Simulation summary

SiH3(NEt2) adsorbed on hydroxylated monoclinic HfO2(-111), with 2.3 terminal OH and 2.3 bridging OH per nm² (molecular adsorbate, areal density 0.76 nm⁻²) was studied in r2SCAN+rVV10, where its shortest bond from adsorbate N to surface Hf equals 2.55 Å, its shortest bond from adsorbate H to surface Hf equals 2.09 Å, its shortest bond from adsorbate Si to surface O equals 1.80 Å, its largest change in Si-H bond length on adsorption equals 0.262 Å, its largest change in Si-N bond length on adsorption equals 0.142 Å and its largest change in C-N bond length on adsorption equals 0.036 Å.